DFT results

At the rev-vdW-DF2 level, SeSn2TaTe7V in Pm (external pressure of 4 GPa) shows a mean atomic volume of 26.2 Å³/atom.
According to HSE06+D3(BJ), C2H4O2SSe in Pc (external pressure of 4.5 GPa) has a computed band gap Eg of 4.01 eV.
According to mTASK, InAl2P2Bi in Imm2 (on the lattice of InAl2P2Sb) has a computed minimum direct band gap of 1.067 eV.
According to HSE, Ir3MnO8 in R-3m (uniaxially strained by +1% along [11-20]) (remark: doubtful: the run may have ended in a false, metastable or unconverged electronic or spin state) has a computed band gap Eg of 0.00 eV.